DFT results

| Crystal | Space group | Method | Remark | Formation energy referenced to the I4/mmm phases of Ni2Al3 and Cu2Al3 [meV atom⁻¹] |
|---|---|---|---|---|
| CuNiAl3 | #63 | HSE | doubtful: the cell and its end members may not have kept one structure | 36.87 |
| Cu3NiAl6 | #38 | r2SCAN+rVV10 | doubtful: it includes the strain energy of another functional's geometry | 16.62 |